DFT results

According to r2SCAN+rVV10, LiEuPSe₄ (Ama2) has a formation energy of -1.05 eV/atom.
At the r²SCAN level, α-GeTe (R3m) (no spin) shows a formation energy of -0.03 eV/atom. Measurements on GeTe (R3m) find a formation enthalpy of -33.4 kJ/mol (298 K).
At the r²SCAN level, Cu2RhO3 (C2/m) shows a formation energy of -0.77 eV/atom.
At the r2SCAN+rVV10 level, Li8PtO6 (R-3) shows a formation energy of -1.82 eV/atom.
According to PBE, germanium (Fmmm) has a formation energy of 0.24 eV/atom.
At the r2SCAN+rVV10 level, CsTaF6 (R-3) shows a formation energy of -3.56 eV/atom.
According to r²SCAN, magnesium carbodiimide (I4̄2d) has a formation energy of -0.66 eV/atom. When MgCN2 (R-3m) is measured, the formation enthalpy is -61 kcal/mol (298 K).
At the r²SCAN level, LiCrHfO₄ (Imma) shows a formation energy of -2.92 eV/atom.